compound; symmetry; system; method; result
dizirconium silicide; I4/mcm; substitutional Ti on the Si site, site fraction 1/8; HSE03; density of states within about 0.4 eV of the Fermi level 0.619 states/eV per atom
YCu4Al2; I4/mmm; Au substituting for Cu, 1 in 16; r2SCAN meta-GGA; "lattice constant a 6.390 Å; lattice constant c 5.124 Å; mean distance from the doped site to its 11 nearest neighbours 2.786 Å; change in volume per atom 1.512 %"
TaRhNiZn; I-4m2; -; HSE06 hybrid DFT; calculated band gap 0.00 eV
Ti3GaN2; P63/mmc; substitutional O on the N site, site fraction 1/16; SevenNet-l3i5 (machine-learned potential); substitution energy -0.74 eV